Calculated properties

When tetragonal Mg₉AgSi₅ (No. 82) is calculated with DFT (r2SCAN), the net magnetic moment μ is 0.00 μB per atom.

We ran DFT (r2SCAN) on BaCu2SeS (I4mm) and found that its net magnetic moment μ is 0.00 μB per atom.

We ran r²SCAN+rVV10 on orthorhombic Lu₄Ni₄Pb₃ (No. 71) and found that its net magnetic moment μ is 0.00 μB per atom.

When BaZnSi2O6 (C2/c) is calculated with DFT (r2SCAN), the net magnetic moment μ is 0.00 μB per atom.

We ran DFT (r2SCAN) on cubic La₄NiTl₁₂ (No. 229) and found that its net magnetic moment μ is 0.00 μB per atom.

When monoclinic Hg₂MoTe₂O₈ (No. 15) is calculated with DFT (r2SCAN), the net magnetic moment μ is 0.00 μB per atom.

We ran DFT (r2SCAN) on trigonal TlGa(SO₄)₂ (No. 147) and found that its net magnetic moment μ is 0.00 μB per atom.

When Bi2Sn3Se6 (C2/m) is calculated with r²SCAN+rVV10, the net magnetic moment μ is 0.00 μB per atom.